Calculated properties

compound & space group & case & theory & result \\
\hline
hexagonal CrSr3N3 & P63/m, no. 176 & cobalt incorporated on the chromium sublattice, 1 in 4 & PW91 & density of electronic states g(E) within roughly 0.4 eV on either side of the Fermi level 0.340 states/eV per atom; spin polarization near EF -16.35 %; total magnetization of the cell 1.344 μ_B; largest local spin magnetic moment μ_spin 0.983 μ_B \\
cubic MnHf2 & Fd-3m, no. 227 & - & LDA & density of electronic states g(E) within roughly 0.4 eV on either side of the Fermi level 0.930 states/eV per atom \\